| compound | space group | functional | result |
|---|---|---|---|
| orthorhombic Br1 I1 In1 Rb1 | Pnma, No. 62 | HSE06+D3 | computed smallest valence-to-conduction band separation at the same k-point 1.52 eV; ρ 4.36 g/cm³ |
| monoclinic Br6 Na3 Y1 | P21/c, No. 14 | DFT-r2SCAN | ΔHf -1.94 eV/atom |
| tetragonal Cd1 Ge1 Se4 Zn1 | I-4, No. 82 | DFT-r2SCAN | V/N 26.6 Å³ per atom |
| tetragonal Au4 Ti1 Zr2 | I4mm, No. 107 | DFT-r2SCAN | ΔHf -0.57 eV/atom |
| orthorhombic Cs1 Hg1 Sb1 Te3 | Pmn21, No. 31 | Boltzmann equation in r2SCAN | proportion of κL due to wave-like phonon tunnelling at 300 K (Boltzmann equation, r2SCAN) 39.00 %; κph anisotropy ratio (max/min, 300 K, r2SCAN-BTE) 1.17; smallest eigenvalue of the κL tensor at 300 K (r2SCAN-BTE) 0.23 W m-1 K-1; mean fractional phonon linewidth at T = 300 K from r²SCAN Boltzmann transport calculations 6.80 %; isotropic average of the lattice thermal conductivity at 300 K at the r2SCAN level 0.25 W m-1 K-1 |
| tetragonal Na1 P1 Pt3 | P4/nmm, No. 129 | DFT-PBEsol | ρ 12.69 g/cm³; decomposition energy (negative if stable) 38 meV per atom; Fermi-level density of states 0.18 per eV per atom |
| orthorhombic S3 Sb1 Sc1(0 0 1) surface | Pnma, No. 62 | DFT-r2SCAN | surface energy σ 0.45 J/m² |
| rhombohedral Al5 C4 O1 Sc1 | R3m, No. 160 | DFT-HSE06 | minimum vertical separation between the two lowest conduction bands near the CBM (HSE06, up to 5 eV) 0.59 eV; HSE06 limited electron DOS mass 1.04 m₀ |